Crystal  System  Theory  Remark  Isotropic hyperfine interaction with the indium-115 nucleus [MHz]  A_min(¹¹⁵In) (hyperfine principal value of smallest magnitude) [MHz]  Principal hyperfine parameter Aii of ¹¹⁵In (second largest in magnitude) [MHz]  ¹¹⁵In hyperfine interaction along the principal axis of strongest coupling [MHz]
amorphous InGaZnO4 cooled from the melt at 270 K/ps  In atom (neighbours O at 2.03, 2.13, 2.14, 2.14 and 2.59 Å; nearest metal In at 3.15 Å; 5.29 Å from the defect) at an O vacancy holding one H (charge 0; as H on metal; the missing O was bonded to 2 In, 1 Ga and 1 Zn; nearest metals Ga at 1.8 Å, Zn at 1.8 Å, In at 2.3 Å, In at 3.5 Å and In at 3.6 Å)  r2SCAN  not checked against measurements; a learned potential made the glass; this method's Ga and In couplings were 30 to 70% too small in two measured radicals; the isotropic part lacks core polarization; this form is never the stable one in HSE06  281  261  265  316